Computed values

Task: estimate the LDA result for Pb2TiSnO6 [P4/mmm].
Answer: E_form -2.2 eV per atom

Q: What does LDA give for ordered Zr0.75Ti0.25Si [No. 6] (remark: doubtful: it includes the strain energy of another functional's geometry)?
A: The E_form is -1.0 eV per atom.